r²SCAN molecular dynamics run on initially bare amorphous HfO2, then modified (added HBr: 0.8 per nm²), recoil ejection of OH from the surface, kick along the outward normal to the group OH as a whole, which has 2 O-Hf bonds to the surface and whose O lies 1.17 Å below the highest atom, 1.19 nm² cell at 0 K (remark: not checked against measurements; a learned potential made the glass) finished: kinetic energy left in the outward centre-of-mass motion of OH once free of the surface, estimated for a recoil of 8.44 eV = 0.11 eV, kinetic energy left in the outward centre-of-mass motion of OH once free of the surface, estimated for a recoil of 9.455 eV = 1.58 eV